Formula & System & Theory & Remark & Closest Rh-Ta contact distance between the two sides of the interface [Å] \\
\hline
the coincidence interface of Rh(111) with bcc Ta(110) & matched at 6:5 surface cells, rotated by 19.5°, Ta strained by -0.4% and -2.4% & DFT-r2SCAN & an idealized interface & 2.46 \\